Simulation summary

Zr2Co2Al (P4/mbm, #127), neutral Al on the Zr site, 30-atom cell / r²SCAN / average outward breathing displacement of the defect's nearest neighbours -0.116 Å / maximum host-atom displacement 0.202 Å
Cd3Zn3STe5 (P1, #1), neutral Cd vacancy (site 1 of 3), 24-atom cell / r²SCAN / average outward breathing displacement of the defect's nearest neighbours -0.203 Å / maximum host-atom displacement 0.246 Å
SrY2Ag2Al7 (C2/m, #12), neutral Ag vacancy, 36-atom cell / r²SCAN / average outward breathing displacement of the defect's nearest neighbours -0.023 Å / maximum host-atom displacement 0.099 Å
Fe7CoB4 (Amm2), neutral Co-on-B antisite, 36-atom cell / r²SCAN / average outward breathing displacement of the defect's nearest neighbours 0.084 Å / maximum host-atom displacement 0.115 Å
Cd5ZnSe4Te2 (Cm, #8), neutral Se vacancy (site 1 of 4), 36-atom cell / HSE / average outward breathing displacement of the defect's nearest neighbours -0.294 Å / maximum host-atom displacement 0.787 Å
La2Ir4CuSi3 (P-4m2, #115), neutral Si vacancy (5-fold site), 30-atom cell / r²SCAN / average outward breathing displacement of the defect's nearest neighbours 0.098 Å / maximum host-atom displacement 0.549 Å
YSc4In3N8 (Pm, #6), neutral N vacancy (site 2 of 8), 32-atom cell / r²SCAN / average outward breathing displacement of the defect's nearest neighbours 0.022 Å / maximum host-atom displacement 0.413 Å
Zr2Zn3Ga3 (Pmmm, #47), neutral Zn vacancy (site 1 of 3), 32-atom cell / r²SCAN / average outward breathing displacement of the defect's nearest neighbours -0.026 Å / maximum host-atom displacement 0.074 Å